Bi6TiO16P2 (C2) / a photovoltaic cell's simulation (drift-diffusion, with HSE06's gap and AMSET on r2SCAN's bands) / PCE under a 450 nm laser 0.00 %